Simulation summary

S at the O site near the interface of a-HfO2 on ML MoS2 (within a-HfO2, 1.4 Å beyond interface 2, first shell of 3 Hf) was studied in HISS (remark: one site in one model; includes a wider rearrangement of the stack; the same calculation in HSE06 missed its lab check), where its transition level above valence band of monolayer MoS2 (+2/0) equals 1.89 eV.
a V_S–N complex near the a-SiO2/1L-MoS2 interface (interface 1, 1.5 Å deep in the monolayer MoS2) was studied in r2SCAN+rVV10 (remark: one site in one model; the same calculation in HSE06 missed its lab check), where its transition level above valence band of monolayer MoS2 (0/-1) equals 0.63 eV.
a near-interfacial H_i defect in the a-Al2O3/single-layer MoS2 heterostructure (depth 0.4 Å in 1L-MoS2 (from interface 1), 1 O neighbours at q = +1, 1 S neighbours at q = -1) was studied in TASK (remark: one site in one model; one charge is only metastable; its depth differs with its charge; the same calculation in HSE06 missed its lab check), where its transition level above valence band of monolayer MoS2 (+1/-1) equals 2.83 eV.